stannite ZnCu₂SiTe₄, (110) slab, ZnSiTe₂ termination above Cu₂Te₂ / r2SCAN+rVV10 / work function: 5.01 eV
SnAuCa (Imm2), (001) slab, a half-occupied layer of Ca termination above Ca and 2 Sn / DFT (r2SCAN) / work function: 2.59 eV
RuNiLaB₂ (I4̄m2), (101) slab, a half-occupied layer of La termination above Ru / DFT (r2SCAN) / work function: 3.01 eV
GaHf₂N (R3̄m), (101̄1) slab, a half-occupied layer of N termination above Hf / DFT (r2SCAN) / work function: 4.16 eV
NiCo₃La₂P₄ (P4̄m2), (101) slab, a half-occupied layer of La termination above CoP / DFT (r2SCAN) / work function: 2.66 eV
MnFe2Ge2 (Pmma), (001) surface, ending in FeGe over 2 Mn / DFT (r2SCAN) / work function: 4.46 eV
Cu₃O₂AsF₆ (C2/m), (110) slab, F termination above F and F / r2SCAN+rVV10 / work function: 6.68 eV
RuSi₂ (Cmce), (110) slab, Si termination above Si and Si / DFT (r2SCAN) / work function: 4.95 eV
Sn₂AuPd₃La₂ (P3m1), (101̄0) slab, a half-occupied layer of Sn termination above LaPd₂ / DFT (r2SCAN) / work function: 3.86 eV
Fe₂HoGe₂ (I4/mmm), (101) slab, Fe termination above Ge / DFT (r2SCAN) / work function: 4.46 eV
Cu₂YLiP₂ (P3̄m1), (011̄1) slab, Li termination above Cu / DFT (r2SCAN) / work function: 2.21 eV
NiHf₂P (P2₁/m), (100) slab, P termination above Hf / DFT (r2SCAN) / work function: 4.26 eV
HfZr5N3 (Cmmm), (130) surface, ending in HfZr2 over 3 N / DFT (r2SCAN) / work function: 3.45 eV
La5Ni6In11 (Cmmm), (100) surface, ending in Ni over 2 Ni / DFT (r2SCAN) / work function: 3.93 eV
CrV₁₂Si₃ (Pmmm), (010) slab, V₄Si₂ termination above 2 V / DFT (r2SCAN) / work function: 4.31 eV
Cr₂AgTe₄ (Fd3̄m), (100) slab, Ag termination above 2 Te / r2SCAN+rVV10 / work function: 4.84 eV
GaFe₆Mn (P6̄m2), (0001) slab, Fe₃Ga termination above MnFe₃ / DFT (r2SCAN) / work function: 4.81 eV
AlPdTi (P6₃/mmc), (101̄1) slab, Pd termination above Ti / DFT (r2SCAN) / work function: 4.15 eV
V₇Ge (I4/mmm), (101) slab, Ge termination above V / DFT (r2SCAN) / work function: 4.70 eV
La₆SiP₂Se₃ (C2/m), (100) slab, La₂PSe termination above La₂SiSe / r2SCAN+rVV10 / work function: 2.74 eV
RuHfSb (F4̄3m), (100) slab, a half-occupied layer of Ru termination above HfSb / DFT (r2SCAN) / work function: 3.70 eV
Ga₆Ta₁₀C (P3̄1m), (101̄1) slab, Ta termination above TaGa / DFT (r2SCAN) / work function: 3.92 eV
nickel disilicide (Cmce), (001) slab, Si termination above 2 Ni / DFT (r2SCAN) / work function: 4.86 eV; vs observed: NiSi2 (Fm-3m): work function = 5.03 eV
AlFeRu₂ (Fm3̄m), (111) slab, a half-occupied layer of Ru termination above Al / DFT (r2SCAN) / work function: 4.41 eV
InPdMg₂ (P4/mmm), (100) slab, a half-occupied layer of Mg termination above PdIn / DFT (r2SCAN) / work function: 3.55 eV
Co₂EuAs₂ (I4/mmm), (101) slab, a half-occupied layer of Eu termination above Co / DFT (r2SCAN) / work function: 3.03 eV
TiNiGa (P-62m), (11-21) surface, ending in Ni over Ga / DFT (r2SCAN) / work function: 4.54 eV
Ga₂Ta₃ (P4/mbm), (211) slab, Ta termination above 2 Ga / DFT (r2SCAN) / work function: 4.58 eV
cubic perovskite Rh₃ScB, (100) slab, Rh₂B termination above ScRh / DFT (r2SCAN) / work function: 5.40 eV
Y3Ir2 (I4/mcm), (110) surface, ending in Ir over 4 Y / DFT (r2SCAN) / work function: 3.07 eV
PtBa (P6₃/mmc), (0001) slab, a half-occupied layer of Pt termination above Ba / DFT (r2SCAN) / work function: 2.67 eV
Nb₅TiC₅ (C2/m), (001) slab, Nb termination above NbC / DFT (r2SCAN) / work function: 2.99 eV